Calculated properties

Task: estimate the ωB97X-D3(BJ) result for the gas-phase protolysis SiHCl3 + HN(CH3)2 → SiHCl2N(CH3)2 + HCl.
Answer: reaction entropy at 298 K and 1 bar -9.0 J/(mol K) and zero-point contribution to the reaction enthalpy -11.4 kJ/mol

Q: What does r2SCAN+rVV10 give for HCHO on clean TiN(100) (intact molecule, surface coverage 0.86 nm^-2) (remark: this method missed its lab check)?
A: The adsorption energy (negative if bound) is -1.67 eV.